Simulation summary

1. gaseous Sn(NCO)4: PBE0-D3(BJ) Sn-N distance (centre to ligand) 1.982 Å, intrinsic atomic orbital charge on the central Sn 1.77 e, Bader charge on the central Sn 2.42 e